{"compound": "C4 Mo1 Ti1 Zr2", "space_group": "P-1, #2", "system": "Ge_C (next to 2 Mo, 1 Ti and 3 Zr), 1 of 16 replaced", "method": "HISS", "density of electronic states g(E) within roughly 0.4 eV on either side of the Fermi level [states/eV per atom]": 0.189}
{"compound": "Fe5 Mn2", "space_group": "P-1, #2", "method": "MEAM (force field)", "B_0 [GPa]": 155}
{"compound": "Cu6 Fe1 Pd5 (001) surface", "space_group": "Immm, #71", "system": "11.5 Å thick film", "method": "PBEsol+DMFT", "max. long-lived d moment (PM state) [μ_B]": 2.772, "largest instantaneous d-shell magnetic moment [μ_B]": 2.881}
{"compound": "Al1 As3 In3 P1", "space_group": "Pm, #6", "system": "Sn_Al, 1 of 4 replaced", "method": "LDA", "remark": "doubtful: it includes the strain energy of another functional's geometry", "substitution energy E_sub [eV]": 1.38}
{"compound": "Ag1 Cu1", "space_group": "R-3m, #166", "method": "EAM (force field)", "shear modulus (VRH average) [GPa]": 32.05, "VRH Young's modulus [GPa]": 87.70, "C11 [GPa]": 160.1, "C12 [GPa]": 85.87, "C13 [GPa]": 80.52, "C33 [GPa]": 186.8}
{"compound": "Fe2AlSi", "space_group": "Pm-3m", "system": "neutral Si-on-Al antisite (8-fold site), 32-atom cell", "method": "TM", "density of electronic states g(E) within roughly 0.4 eV on either side of the Fermi level [states/eV per atom]": 0.788}
{"compound": "PtNi4CuAl6", "space_group": "P4mm", "system": "neutral Pt-on-Al antisite (next to 6 Al, 2 Cu and 6 Ni), 24-atom cell", "method": "r²SCAN", "mean radial displacement of the defect's first coordination shell (positive outward) [Å]": 0.046, "largest displacement of a host atom [Å]": 0.152}
{"compound": "Sc2FeAl4Ge2", "space_group": "I4/mmm", "system": "(001) surface, 9.4 Å film", "method": "N12-SX", "remark": "doubtful: it includes the strain energy of another functional's geometry", "surface energy σ [J/m^2]": 0.95}
{"compound": "Cu5 Ni1 Pt2 (11-20) surface", "space_group": "R3m, #160", "system": "3.9 Å thick film", "method": "PBEsol", "E_vac − E_F [eV]": 4.83}
{"compound": "As1 P5", "space_group": "Cm, #8", "system": "2D slab, 1-layer-thick film", "method": "LDA", "remark": "doubtful", "E_vac − E_CBM [eV]": 4.44}
{"compound": "Ag2HgSI2", "space_group": "Cmc21", "system": "(100) surface, 6.8 Å film", "method": "LDA", "E_vac − E_CBM [eV]": 4.34}
{"compound": "Ru3 Ti5", "space_group": "P4/mmm, #123", "method": "PET-MAD-S 1.6 (machine-learned potential)", "C44 [GPa]": 74.43, "ν (Hill average)": 0.259, "isotropic aggregate V_P [km s⁻¹]": 5.723, "polycrystalline transverse sound velocity [km s⁻¹]": 3.262, "Debye temperature Θ_D from the average sound velocity [K]": 436.0}